DFT results

crystal; symmetry; case; theory; remark; surface energy [J/m²]
GaN; -; (10-10)-oriented surface, 8.3 Å film; PET-OMAD-S (machine-learned potential); -; 1.69
γ-LiAlO₂; -; (001)-oriented surface, 4.7 Å film; PET-OMat-S (machine-learned potential); -; 1.57
GaAlP2; R3m; (11-20) surface, 5.8 Å film; DFT (PBE); doubtful: it includes the strain energy of another functional's geometry; 0.91
PtNiSi₂; Pmn2₁, #31; (100)-oriented surface, 3.5 Å film; PET-OMat-S (machine-learned potential); -; 1.44